rev-vdW-DF2 gives a two-dimensional structure of AlGeTe3 (space group Cmc2_1) (1 layer) a density of electronic states g(E) within roughly 0.2 eV on either side of the Fermi level of 0.411 states/eV per atom. r²SCAN gives a (110) slab of Zr2Ti2CrN5 (space group I4/mmm) (6.6 Å film) a density of electronic states g(E) within roughly 0.2 eV on either side of the Fermi level of 0.307 states/eV per atom, a near-EF spin polarization of 5.78 % and a highest spin magnetic moment among all atomic sites of 3.088 μ_B. PBEsol gives a (100) slab of Zr2PdH2 (space group I4/mmm) (7.9 Å film) a density of electronic states g(E) within roughly 0.2 eV on either side of the Fermi level of 0.832 states/eV per atom. HSE06 predicts that a (110) slab of Fe4PtPd2Ni3 (space group P4mm) (5.5 Å film) has a density of electronic states g(E) within roughly 0.2 eV on either side of the Fermi level of 0.278 states/eV per atom, a near-EF spin polarization of -9.93 % and a highest spin magnetic moment among all atomic sites of 3.481 μ_B. LDA gives a (110) slab of NiCu3 (space group P4/mmm) (7.1 Å film) a density of electronic states g(E) within roughly 0.2 eV on either side of the Fermi level of 0.656 states/eV per atom. HSE12s predicts that a (100) slab of VNi3 (space group Pmmn) (8.1 Å film) has a density of electronic states g(E) within roughly 0.2 eV on either side of the Fermi level of 0.579 states/eV per atom. GAM gives CaIrO3 (space group Cmcm) (remark: doubtful) a density of electronic states g(E) within roughly 0.2 eV on either side of the Fermi level of 0.428 states/eV per atom and a highest spin magnetic moment among all atomic sites of 0.476 μ_B. PBEsol gives a (001) slab of FeGeO3 clinopyroxene (space group C2/c) (10.0 Å film) a density of electronic states g(E) within roughly 0.2 eV on either side of the Fermi level of 0.225 states/eV per atom, a near-EF spin polarization of -94.80 % and a highest spin magnetic moment among all atomic sites of 3.423 μ_B. r²SCAN predicts that a (010) slab of V6Mo2Mn (space group C2/m) (6.4 Å film) has a density of electronic states g(E) within roughly 0.2 eV on either side of the Fermi level of 1.138 states/eV per atom. PBEsol predicts that a (010) slab of NbVC (space group C2/m) (6.0 Å film) has a density of electronic states g(E) within roughly 0.2 eV on either side of the Fermi level of 0.848 states/eV per atom. LDA gives Pd3AuIn (space group Cmcm) a density of electronic states g(E) within roughly 0.2 eV on either side of the Fermi level of 0.454 states/eV per atom. HSEsol predicts that the (110) surface of Hf2Zr3C2N3 (space group I4/mmm) (9.2 Å film) has a density of electronic states g(E) within roughly 0.2 eV on either side of the Fermi level of 0.163 states/eV per atom. r2SCAN+rVV10 gives a (100) slab of YbNi2P2 (space group I4/mmm) (7.7 Å film) a density of electronic states g(E) within roughly 0.2 eV on either side of the Fermi level of 1.067 states/eV per atom. PBEsol gives a (100) slab of MoFePtNi (space group I-4m2) (3.6 Å film) a density of electronic states g(E) within roughly 0.2 eV on either side of the Fermi level of 1.238 states/eV per atom, a near-EF spin polarization of -14.67 % and a highest spin magnetic moment among all atomic sites of 2.467 μ_B. r²SCAN gives a (11-20) slab of GeSi6C (space group R3m) (7.4 Å film) a density of electronic states g(E) within roughly 0.2 eV on either side of the Fermi level of 0.191 states/eV per atom. PBEsol gives a (100) thin film of MoAl (about 8 Å thick, with Si for the outermost Al) a density of electronic states g(E) within roughly 0.2 eV on either side of the Fermi level of 0.762 states/eV per atom. mBEEF gives a (0001) slab of Rh7Pt2 (space group P-31m) (19.8 Å film) a density of electronic states g(E) within roughly 0.2 eV on either side of the Fermi level of 1.470 states/eV per atom. r²SCAN gives the (11-20) surface of BaSrPtZn (space group R3m) (4.4 Å film) a density of electronic states g(E) within roughly 0.2 eV on either side of the Fermi level of 0.350 states/eV per atom. GAM gives a (10-11) slab of Co3Ni2 (space group R-3m) (8.5 Å film) a density of electronic states g(E) within roughly 0.2 eV on either side of the Fermi level of 1.189 states/eV per atom, a near-EF spin polarization of -76.09 % and a highest spin magnetic moment among all atomic sites of 1.915 μ_B. r²SCAN gives ScMn2Al5 (space group I4/mmm) a density of electronic states g(E) within roughly 0.2 eV on either side of the Fermi level of 0.432 states/eV per atom, a near-EF spin polarization of -23.21 % and a highest spin magnetic moment among all atomic sites of 3.171 μ_B. r2SCAN+SOC gives a (110) slab of La2IrPd (space group Fm-3m) (10.1 Å film) (remark: doubtful) a density of electronic states g(E) within roughly 0.2 eV on either side of the Fermi level of 0.577 states/eV per atom. r2SCAN+rVV10 gives the (100) surface of ZrGaSe (space group P4/nmm) (9.1 Å film) a density of electronic states g(E) within roughly 0.2 eV on either side of the Fermi level of 0.585 states/eV per atom. WC predicts that a (100) thin film of SrPdAl3 (about 13 Å thick, with Sn for the outermost Al) has a density of electronic states g(E) within roughly 0.2 eV on either side of the Fermi level of 0.503 states/eV per atom. r²SCAN predicts that a (10-10) thin film of Sr6RhSb2 (about 8 Å thick (on the ordered crystal's own axes)) has a density of electronic states g(E) within roughly 0.2 eV on either side of the Fermi level of 0.565 states/eV per atom.